G0W0@ωB97X-D3(BJ)//ωB97X-D3(BJ) predicts that gaseous WOCl4(NHMe2) (name: tetrachloro(dimethylamine)oxotungsten) (remark: not checked against measurements) has a negative of the energy of occupied level 7 relative to vacuum, counted from the highest, degenerate levels grouped of 12.9 eV, a negative of the energy of occupied level 8 relative to vacuum, counted from the highest, degenerate levels grouped of 14.0 eV, a negative of the energy of occupied level 9 relative to vacuum, counted from the highest, degenerate levels grouped of 14.1 eV, a negative of the energy of occupied level 10 relative to vacuum, counted from the highest, degenerate levels grouped of 14.4 eV, a negative of the energy of occupied level 11 relative to vacuum, counted from the highest, degenerate levels grouped of 14.5 eV and a negative of the energy of occupied level 12 relative to vacuum, counted from the highest, degenerate levels grouped of 14.6 eV.